Calculated properties

| crystal | case | method | remark | result |
|---|---|---|---|---|
| amorphous SiO<sub>2</sub> surface model (OH coverage = 4.1 nm⁻²) | band of the torsion of OH bonded to Si (one mode per cell) at the reacting site before the step O-SiHCl2* + H2O → O-SiHCl(OH)* + HCl (earlier: SiHCl3 binds at O-H and loses Cl as HCl), cell area 1.5 nm² | PBEsol | not checked against measurements; one small patch, and a learned potential made the glass; less sure, as it couples to atoms that were held; rough, from few k-points | integrated IR absorption intensity per cell, summed over both in-plane polarisations 79 km/mol |
| hydroxylated α-Al<sub>2</sub>O<sub>3</sub>(0001) surface with 15.3 bridging OH groups per nm² | band of the O-H stretch of OH bonded to two Al (one mode per cell) at the reacting site after the step O-H* + MoOCl4 → O-MoOCl3* + HCl, cell area 1.4 nm² | PBEsol | not checked against measurements; the product may have lower forms; rough, from few k-points | integrated IR absorption intensity per cell, summed over both in-plane polarisations 6.1 km/mol |
| β-Si<sub>3</sub>N<sub>4</sub>(0001) functionalized with NH<sub>2</sub> at 6.0/nm² and NH at 6.0/nm² | band of the scissor of NH2 bonded to Si (one mode per cell) at the reacting site before the step N-HfCl3* + NH3 → N-HfCl2(NH2)* + HCl (earlier: HfCl4 binds at N-H and loses Cl as HCl), cell area 1.5 nm² | PBEsol | not checked against measurements; rough, from few k-points | integrated IR absorption intensity per cell, summed over both in-plane polarisations 17 km/mol |
| clean Co(0001) | band of the C-C stretch of CH3 bonded to C (mixed with the rock of CH3 bonded to C; skeletal bend at S bonded to C and three Co; one mode per cell) at the reacting site after the step EtSH → SEt* + H* (EtSH dissociates at a bond to H), cell area 0.8 nm² | rev-vdW-DF2 | not checked against measurements; the product may have lower forms | absolute IR intensity A per cell (E-field perpendicular to the surface) 0.9 km/mol |
| clean Si(001)-2×1 | band of the Ge-Si stretch of SiH3 bonded to Ge (mixed with the motion of the slab's own bonds; one mode per cell) at the reacting site after the step SiH4(g) → SiH3* + H* (at neighbouring atoms of two dimers in one row (bare Ge and bare Ge)), 2.4 nm² cell | PBEsol | not checked against measurements; the product may have lower forms | absolute IR intensity A per cell (E-field perpendicular to the surface) 0.0 km/mol |
| hydroxylated rutile SnO2(110), with 4.7 terminal OH and 4.7 bridging OH per nm² | band of the bend of OH bonded to Sn (6 modes per cell), cell area 1.3 nm² | r2SCAN+rVV10 | not checked against measurements | absolute IR intensity A per cell (E-field perpendicular to the surface) 120 km/mol |
| otherwise H-covered 4H-SiC(000-1) with bilayer steps | band of the Si-H stretch of SiH3 bonded to Si (the higher in wavenumber of 2 such; one mode per cell) at the reacting site after the step SiH4(g) → SiH3* + H* (at an atom of a step's edge and the lower terrace's nearest (bare Si and bare C); with very narrow terraces), cell area 2.6 nm² | PBEsol | not checked against measurements; the product may have lower forms | absolute IR intensity A per cell (E-field perpendicular to the surface) 0.4 km/mol |
| hydroxylated monoclinic HfO<sub>2</sub>(-111) with terminal and bridging OH densities of 2.3 and 2.3 nm⁻² respectively | band of the skeletal bend at Hf bonded to seven O (mixed with the symmetric Hf-O stretch of OH bonded to two Hf; skeletal bend at Hf bonded to two Cl and four O; 2 modes per cell) at the reacting site after the step O-HfCl3* + H2O → O-HfCl2(OH)* + HCl (earlier: HfCl4 binds at O-H and loses Cl as HCl), cell area 1.3 nm² | PBEsol | not checked against measurements; the product may have lower forms; less sure, as it couples to atoms that were held | absolute IR intensity A per cell (E-field perpendicular to the surface) 12 km/mol |